First-principles data

Calculations on amorphous Si70Ca24B6 oxynitride with 16% N with r²SCAN+rVV10 (remark: a learned potential made the glass) yield a gravimetric density of 2.521 g/cc, a Young's modulus of 74.7 GPa, an average coordination number of the cations of 4.38, a mean nearest-neighbour bond distance of 1.884 Å and a ΔEf of -2.70 eV/atom.
Calculations on amorphous Ge21Sb18As10Se51 with a learned potential yield a specific mass of 4.731 g/cc, an atomic number density of 33.54 atoms/nm³ and a ⟨r⟩ of 2.787.
With r²SCAN, we obtain for amorphous Fe75B6P19 alloy (at.%) (remark: a learned potential made the glass) a gravimetric density of 7.039 g/cc, a ⟨CN⟩ of 12.0, a mean nearest-neighbour bond distance of 2.523 Å and a ΔEf of -0.112 eV/atom.
Calculations on a-Si0.65Zr0.25Ca0.1O0.872N0.685 with r²SCAN+rVV10 (remark: a learned potential made the glass) yield a gravimetric density of 3.535 g/cc, a Young's modulus of 130 GPa, an average coordination number of the cations of 4.72, a mean nearest-neighbour bond distance of 1.941 Å and a ΔEf of -2.28 eV/atom.
Calculations on amorphous Hf62La22Zr16 oxide with r²SCAN+rVV10 (remark: a learned potential made the glass) yield a gravimetric density of 8.000 g/cc, a Young's modulus of 123 GPa, an average coordination number of the cations of 6.47, a mean nearest-neighbour bond distance of 2.201 Å and a ΔEf of -3.74 eV/atom.
With r²SCAN+rVV10, we obtain for a-(Ta2O5)0.87(Al2O3)0.13 (remark: a learned potential made the glass) a gravimetric density of 7.095 g/cc, a Young's modulus of 88.3 GPa, an average coordination number of the cations of 5.37, a mean nearest-neighbour bond distance of 1.937 Å and a ΔEf of -3.03 eV/atom.
With r²SCAN+rVV10, we obtain for a-(HfO2)0.604(Al2O3)0.157(La2O3)0.101(TiO2)0.138 (remark: a learned potential made the glass) a gravimetric density of 6.884 g/cc, a Young's modulus of 127 GPa, an average coordination number of the cations of 5.89, a mean nearest-neighbour bond distance of 2.103 Å and a ΔEf of -3.58 eV/atom.
With r²SCAN, we obtain for amorphous Zr53Y25Al22 alloy (at.%) (remark: a learned potential made the glass) a gravimetric density of 5.290 g/cc, a ⟨CN⟩ of 12.0, a mean nearest-neighbour bond distance of 3.225 Å and a ΔEf of -0.0785 eV/atom.
With r²SCAN, we obtain for amorphous Fe55Co25Zr20 alloy (at.%) (remark: a learned potential made the glass) a gravimetric density of 7.676 g/cc, a ⟨CN⟩ of 12.5, a mean nearest-neighbour bond distance of 2.699 Å and a ΔEf of 0.00433 eV/atom.
Calculations on a-(SiO2)0.556(SrO)0.374(Al2O3)0.07 with r²SCAN+rVV10 (remark: a learned potential made the glass) yield a gravimetric density of 3.220 g/cc, a Young's modulus of 62.2 GPa, an average coordination number of the cations of 4.99, a mean nearest-neighbour bond distance of 2.102 Å and a ΔEf of -3.17 eV/atom.
Calculations on a-Ge18As42Te40 (at.%) with r²SCAN+rVV10 (remark: a learned potential made the glass) yield a gravimetric density of 5.163 g/cc, a Young's modulus of 23.8 GPa, a ⟨CN⟩ of 2.80, a mean nearest-neighbour bond distance of 2.580 Å and a ΔEf of 0.0829 eV/atom.
With r²SCAN+rVV10, we obtain for amorphous Sb20In18Te62 (remark: a learned potential made the glass) a gravimetric density of 5.797 g/cc, a Young's modulus of 22.8 GPa, a ⟨CN⟩ of 2.97, a mean nearest-neighbour bond distance of 2.878 Å and a ΔEf of -0.138 eV/atom.
With r²SCAN+rVV10, we obtain for a-Si0.51Al0.38Y0.11O0.859N0.597 (remark: a learned potential made the glass) a gravimetric density of 3.249 g/cc, a Young's modulus of 155 GPa, an average coordination number of the cations of 4.40, a mean nearest-neighbour bond distance of 1.863 Å and a ΔEf of -2.32 eV/atom.
Calculations on amorphous Fe59Sc14Ga7B20 alloy (at.%) with r²SCAN (remark: a learned potential made the glass) yield a gravimetric density of 6.266 g/cc, a ⟨CN⟩ of 11.8, a mean nearest-neighbour bond distance of 2.566 Å and a ΔEf of -0.0701 eV/atom.
With r²SCAN+rVV10, we obtain for a-Ge39Te23Se38 (at.%) (remark: a learned potential made the glass) a gravimetric density of 4.803 g/cc, a Young's modulus of 22.3 GPa, a ⟨CN⟩ of 2.76, a mean nearest-neighbour bond distance of 2.496 Å and a ΔEf of -0.0914 eV/atom.
With r²SCAN+rVV10, we obtain for amorphous Zr52La30Ti18 oxide (remark: a learned potential made the glass) a gravimetric density of 5.476 g/cc, a Young's modulus of 111 GPa, an average coordination number of the cations of 6.47, a mean nearest-neighbour bond distance of 2.221 Å and a ΔEf of -3.66 eV/atom.
Calculations on a-(SiO2)0.71(B2O3)0.29 with r²SCAN+rVV10 (remark: a learned potential made the glass) yield a gravimetric density of 2.093 g/cc, a Young's modulus of 42.3 GPa, an average coordination number of the cations of 3.55, a mean nearest-neighbour bond distance of 1.523 Å and a ΔEf of -2.78 eV/atom.
With r²SCAN+rVV10, we obtain for a-Ge38As25Se37 (at.%) (remark: a learned potential made the glass) a gravimetric density of 4.740 g/cc, a Young's modulus of 29.8 GPa, a ⟨CN⟩ of 3.00, a mean nearest-neighbour bond distance of 2.455 Å and a ΔEf of -0.0606 eV/atom.
Calculations on a-Sb49Te51 (at.%) with r²SCAN+rVV10 (remark: a learned potential made the glass) yield a gravimetric density of 5.917 g/cc, a Young's modulus of 22.6 GPa, a ⟨CN⟩ of 2.69, a mean nearest-neighbour bond distance of 2.903 Å and a ΔEf of 0.0220 eV/atom.
Calculations on a-Ga10Ge32Se58 (at.%) with r²SCAN+rVV10 (remark: a learned potential made the glass) yield a gravimetric density of 4.599 g/cc, a Young's modulus of 24.9 GPa, a ⟨CN⟩ of 2.90, a mean nearest-neighbour bond distance of 2.440 Å and a ΔEf of -0.271 eV/atom.
With r²SCAN+rVV10, we obtain for a-As27Sb32Te27Se14 (at.%) (remark: a learned potential made the glass) a gravimetric density of 5.560 g/cc, a Young's modulus of 23.9 GPa, a ⟨CN⟩ of 2.75, a mean nearest-neighbour bond distance of 2.720 Å and a ΔEf of 0.0204 eV/atom.
Calculations on a-(Ta2O5)0.905(HfO2)0.095 with r²SCAN+rVV10 (remark: a learned potential made the glass) yield a gravimetric density of 7.657 g/cc, a Young's modulus of 107 GPa, an average coordination number of the cations of 5.78, a mean nearest-neighbour bond distance of 1.973 Å and a ΔEf of -3.06 eV/atom.
Calculations on a-Hf0.4La0.36Zr0.24O0.728N0.728 with r²SCAN+rVV10 (remark: a learned potential made the glass) yield a gravimetric density of 7.426 g/cc, a Young's modulus of 118 GPa, an average coordination number of the cations of 5.88, a mean nearest-neighbour bond distance of 2.293 Å and a ΔEf of -2.65 eV/atom.
With r²SCAN+rVV10, we obtain for amorphous Al59La41 oxide (remark: a learned potential made the glass) a gravimetric density of 4.676 g/cc, a Young's modulus of 101 GPa, an average coordination number of the cations of 5.40, a mean nearest-neighbour bond distance of 2.174 Å and a ΔEf of -3.47 eV/atom.
With r²SCAN+rVV10, we obtain for a-Ta2O5 (remark: a learned potential made the glass) a gravimetric density of 7.724 g/cc, a Young's modulus of 103 GPa, an average coordination number of the cations of 5.79, a mean nearest-neighbour bond distance of 1.964 Å and a ΔEf of -3.03 eV/atom.
With r²SCAN, we obtain for amorphous Fe67B17P16 alloy (at.%) (remark: a learned potential made the glass) a gravimetric density of 6.864 g/cc, a ⟨CN⟩ of 11.4, a mean nearest-neighbour bond distance of 2.454 Å and a ΔEf of -0.0979 eV/atom.
With r²SCAN+rVV10, we obtain for a-(ZrO2)0.73(HfO2)0.19(SiO2)0.08 (remark: a learned potential made the glass) a gravimetric density of 6.002 g/cc, a Young's modulus of 135 GPa, an average coordination number of the cations of 6.26, a mean nearest-neighbour bond distance of 2.099 Å and a ΔEf of -3.62 eV/atom.
With r²SCAN+rVV10, we obtain for a-La0.69Si0.31O1.309N0.231 (remark: a learned potential made the glass) a gravimetric density of 5.410 g/cc, a Young's modulus of 83.0 GPa, an average coordination number of the cations of 5.93, a mean nearest-neighbour bond distance of 2.331 Å and a ΔEf of -3.23 eV/atom.
With r²SCAN, we obtain for amorphous Fe35Ni31Co23Hf11 alloy (at.%) (remark: a learned potential made the glass) a gravimetric density of 9.562 g/cc, a ⟨CN⟩ of 12.5, a mean nearest-neighbour bond distance of 2.600 Å and a ΔEf of -0.0444 eV/atom.
With r²SCAN+rVV10, we obtain for a-Ga8Ge18Sb16Se58 (at.%) (remark: a learned potential made the glass) a gravimetric density of 4.839 g/cc, a Young's modulus of 21.0 GPa, a ⟨CN⟩ of 2.79, a mean nearest-neighbour bond distance of 2.506 Å and a ΔEf of -0.262 eV/atom.
Calculations on a-Ge33Te31Se36 (at.%) with r²SCAN+rVV10 (remark: a learned potential made the glass) yield a gravimetric density of 4.792 g/cc, a Young's modulus of 18.5 GPa, a ⟨CN⟩ of 2.66, a mean nearest-neighbour bond distance of 2.509 Å and a ΔEf of -0.0788 eV/atom.
With r²SCAN+rVV10, we obtain for a-Hf0.6Mg0.4O1.244N0.237 (remark: a learned potential made the glass) a gravimetric density of 7.702 g/cc, a Young's modulus of 147 GPa, an average coordination number of the cations of 5.58, a mean nearest-neighbour bond distance of 2.085 Å and a ΔEf of -3.12 eV/atom.